First-principles data

Q: What does transition-state theory with Eckart tunneling on PW6B95-D3(BJ)//ωB97X-D3(BJ) give for the gas-phase protolysis Ni(CH2CHCH2)Cp + HBr → NiCpBr + CH3CHCH2 (remark: the same calculation in ωB97M-V missed its lab check on rates; needs a change of spin, so may be far slower; another path, which needs no crossing of spins, may set the rate)?
A: The triplet-channel log₁₀[k$_∞$(100 °C)/(cm³ molecule⁻¹ s⁻¹)] is -20.4, the triplet-channel log₁₀[k$_∞$(200 °C)/(cm³ molecule⁻¹ s⁻¹)] is -18.5, the triplet-channel log₁₀[k$_∞$(300 °C)/(cm³ molecule⁻¹ s⁻¹)] is -17.3 and the triplet-channel log₁₀[k$_∞$(400 °C)/(cm³ molecule⁻¹ s⁻¹)] is -16.4.

Q: What does RPBE//r2SCAN+rVV10 give for the reaction Zr(NH2)3* + F* + NH3(g) → Zr(NH2)4* + HF(g) at the added Zr atom (originally bonded to 6 F) on β-ZrF$_4$(100) carrying one extra ZrF$_4$ formula unit (1.54 nm² cell) (remark: not checked against measurements; a state may be metastable)?
A: The reaction energy ΔE for taking up the ligand is 1.44 eV.